Calculated properties

crystal & symmetry & system & theory & remark & work function [eV] \\
\hline
NiPtTa$_4$ & - & thin (101)-oriented layer, approximately 8 Å thick, with Pd on the outermost Ni sites & DFT-PBEsol & - & 4.6 \\
CrRh$_4$Ti$_5$ & P4/mmm & (110) surface plane, film thickness 6.3 Å & DFT-PBEsol & - & 4.3 \\
In10Sn4Bi & I4/m & (100) surface, 11.2 Å film & r2SCAN+SOC & - & 4.2 \\
S$_2$V$_3$ & I4/mmm & atomically thin sheet, 3L & MS-B86bl & - & 4.1 \\
Ca$_2$IrPdZn & Imm2 & (100) surface plane, film thickness 4.2 Å & DFT-PBEsol & - & 3.3 \\
GeMn$_5$ & - & thin (100)-oriented layer, approximately 7 Å thick, with Fe on the outermost Mn sites & DFT (LDA) & doubtful & 4.6 \\
Sn$_2$Ta & P6$_4$22 & (0001) surface plane, film thickness 9.8 Å & DFT-PBEsol & - & 4.3 \\
La$_3$NiPt$_3$ & Imm2 & (100) surface plane, film thickness 10.1 Å & DFT-HSE06 & - & 3.3 \\
Sr2PdZn & R3m & (11-20) surface, 6.6 Å film & DFT-r2SCAN & - & 2.9 \\
GeLa$_3$S$_2$ & P$\bar{3}$m1 & (11$\bar{2}$0) surface plane, film thickness 10.6 Å & DFT-HSE06 & - & 2.8 \\
Hf4ZrC5 & I4/m & (100) surface, 14.6 Å film & DFT-r2SCAN & - & 3.7 \\
SnTe$_5$ & - & thin (100)-oriented layer, film thickness ~11 Å & DFT (LDA) & - & 5.2 \\
EuFO & R$\bar{3}$m & (0001) surface plane, film thickness 6.4 Å & BEEF-vdW & - & 5.8 \\
Ga$_3$Ta$_5$ & I4/mcm & (101) surface plane, film thickness 11.3 Å & rev-vdW-DF2 & - & 4.4 \\
ordered Hf$_{0.5}$Zr$_{0.5}$VSe$_4$ & C2/m & atomically thin sheet, 1-layer-thick film & HSE06+D3(BJ) & doubtful: this k-mesh is coarse for a metal & 6.1 \\
Ag$_2$Al$_2$Cu & R$\bar{3}$m & (10$\bar{1}$1) surface plane, film thickness 9.9 Å & DFT-r2SCAN & - & 4.1 \\
S$_2$Zr & - & zirconium-site vanadium in a sheet, with 25% vanadium & MS2 & - & 6.4 \\
Au$_3$La$_2$Pd$_2$ & C2/m & (001) surface plane, film thickness 20.1 Å & DFT-r2SCAN & - & 4.4 \\
CrPdAs & Pnma & (010) surface, 3.8 Å film & DFT-r2SCAN & - & 4.6 \\
NbS$_2$ & R$\bar{3}$m & atomically thin sheet, 2L & r2SCAN+D3(BJ) & - & 5.4 \\
Pt$_4$RhV$_5$ & P4/mmm & (110) surface plane, film thickness 7.6 Å & optB88-vdW & - & 5.0 \\
MgRh$_2$Si & Cmcm & (001) surface plane, film thickness 17.5 Å & DFT-r2SCAN & - & 3.9 \\
AuBiPdSn & P3m1 & (11$\bar{2}$0) surface plane, film thickness 6.4 Å & DFT-HSE06 & - & 4.4 \\
HfSbY & - & thin (100)-oriented layer, roughly 8 angstroms thick, using the ordered phase's crystallographic axes & DFT-r2SCAN & - & 3.8 \\
V3Mo & - & (100) film, about 9 Å thick ({100} on the underlying cubic axes), with Ta for the outermost V & HISS & - & 4.4 \\
BaYZn2Ge2 & - & (11-20) film, about 8 Å thick (on the ordered crystal's own axes), with Cd for the outermost Zn & DFT-r2SCAN & - & 3.7 \\
MgPd$_2$Sr & R$\bar{3}$m & (11$\bar{2}$0) surface plane, film thickness 4.5 Å & DFT-HSE06 & - & 3.6 \\
AgAlCo$_2$ & P$\bar{6}$m2 & (11$\bar{2}$0) surface plane, film thickness 6.7 Å & r2SCAN+rVV10 & - & 4.4 \\
AgRhTe$_4$ & P2/m & (100) surface plane, film thickness 20.5 Å & DFT-HSE06 & doubtful & 5.3 \\
CoIrNiRh & R3m & (11$\bar{2}$0) surface plane, film thickness 5.3 Å & DFT-r2SCAN & doubtful & 4.7 \\
Hf2Al & I4/mcm & (100) surface, 16.9 Å film & DFT-HSE06 & - & 3.2 \\
RuTa$_5$ & C2/m & (110) surface plane, film thickness 9.2 Å & DFT-PBEsol & - & 3.9 \\